[r2SCAN] Ca2Rh5Ga2Si (space group P4/mbm): absorptive part ε2 of the interband dielectric function averaged from 800 to 2500 nm = 30
[r2SCAN] Sr3Zn4Ge4 (space group Immm): absorptive part ε2 of the interband dielectric function averaged from 800 to 2500 nm = 17
[r2SCAN] La3NiGa3Sn2 (space group P-62m, hexagonal): absorptive part ε2 of the interband dielectric function averaged from 800 to 2500 nm = 28
[r2SCAN] Ti2AsN (space group R3m, rhombohedral): absorptive part ε2 of the interband dielectric function averaged from 800 to 2500 nm = 42
[r2SCAN] Y3Pt8In (space group R3m): absorptive part ε2 of the interband dielectric function averaged from 800 to 2500 nm = 33
[r2SCAN] La4RhAgAu2 (space group R-3m): absorptive part ε2 of the interband dielectric function averaged from 800 to 2500 nm = 23
[r²SCAN+rVV10] La6GeSe3S2 (space group C2/m, monoclinic): absorptive part ε2 of the interband dielectric function averaged from 800 to 2500 nm = 9.0
[r2SCAN] Hf4ZrC4 (space group I4/m, tetragonal): absorptive part ε2 of the interband dielectric function averaged from 800 to 2500 nm = 18
[r2SCAN] MgHfPt (space group Pnma, orthorhombic): absorptive part ε2 of the interband dielectric function averaged from 800 to 2500 nm = 32
[r2SCAN] La4Ir2Sn (space group Cmcm, orthorhombic): absorptive part ε2 of the interband dielectric function averaged from 800 to 2500 nm = 27
[r2SCAN] Rh2AuAl8 (space group C2/m, monoclinic): absorptive part ε2 of the interband dielectric function averaged from 800 to 2500 nm = 37
[r²SCAN+rVV10] La4CoPdI2 (space group P2/m, monoclinic): absorptive part ε2 of the interband dielectric function averaged from 800 to 2500 nm = 16
[r2SCAN] La5Pb3I (space group P63/mcm): absorptive part ε2 of the interband dielectric function averaged from 800 to 2500 nm = 21
[r2SCAN] ScPd3 (space group P63/mmc): absorptive part ε2 of the interband dielectric function averaged from 800 to 2500 nm = 25
[r2SCAN] NiPtGe2 (space group P21/m, monoclinic): absorptive part ε2 of the interband dielectric function averaged from 800 to 2500 nm = 26
[r2SCAN] Zr4Cu3As8 (space group P-4m2, tetragonal): absorptive part ε2 of the interband dielectric function averaged from 800 to 2500 nm = 28
[r2SCAN] Pd4AgZn5 (space group P4/mmm, tetragonal): absorptive part ε2 of the interband dielectric function averaged from 800 to 2500 nm = 19
[r2SCAN] Y2Pt8P (space group Amm2, orthorhombic): absorptive part ε2 of the interband dielectric function averaged from 800 to 2500 nm = 46
[r2SCAN] LuFeC2 (space group Amm2, orthorhombic): absorptive part ε2 of the interband dielectric function averaged from 800 to 2500 nm = 9.2
[r2SCAN] Sc2ZrRu3 (space group P-3m1, trigonal): absorptive part ε2 of the interband dielectric function averaged from 800 to 2500 nm = 15
[r2SCAN] Sr2PdO4 (space group I4/mmm, tetragonal): absorptive part ε2 of the interband dielectric function averaged from 800 to 2500 nm = 4.6
[r²SCAN+rVV10] Y4GaPTe2 (space group P2/m): absorptive part ε2 of the interband dielectric function averaged from 800 to 2500 nm = 18
[r2SCAN] VNiAs2 (space group Pnma, orthorhombic): absorptive part ε2 of the interband dielectric function averaged from 800 to 2500 nm = 33
[r2SCAN] ZrIr2Si2 (space group I4/mmm): absorptive part ε2 of the interband dielectric function averaged from 800 to 2500 nm = 24
[r2SCAN] Zr10Si3Sb3 (space group P-62m, hexagonal): absorptive part ε2 of the interband dielectric function averaged from 800 to 2500 nm = 33
[r²SCAN+rVV10] TaBS (space group R-3m, rhombohedral): absorptive part ε2 of the interband dielectric function averaged from 800 to 2500 nm = 19
[r2SCAN] La3Ga2Al4 (space group C2/m): absorptive part ε2 of the interband dielectric function averaged from 800 to 2500 nm = 16
[r2SCAN] PtCu6Au (space group P4/mmm, tetragonal): absorptive part ε2 of the interband dielectric function averaged from 800 to 2500 nm = 44
[r2SCAN] BaCu2Sb2 (space group P4/nmm): absorptive part ε2 of the interband dielectric function averaged from 800 to 2500 nm = 14
[r2SCAN] ScZr2Bi (space group Cmcm, orthorhombic): absorptive part ε2 of the interband dielectric function averaged from 800 to 2500 nm = 29
[r2SCAN] DyFe2Si2 (space group I4/mmm): absorptive part ε2 of the interband dielectric function averaged from 800 to 2500 nm = 27
[r2SCAN] MgAuAl4Ge2 (space group R-3m, rhombohedral): absorptive part ε2 of the interband dielectric function averaged from 800 to 2500 nm = 14